Simulation summary

When CsBrF [#139] is calculated with r2SCAN (remark: without LO-TO splitting), the highest Γ-point phonon frequency is 274 cm-1. We ran r2SCAN on WO3 [Pm-3m] (remark: without LO-TO splitting) and found that its highest Γ-point phonon frequency is 575 cm-1.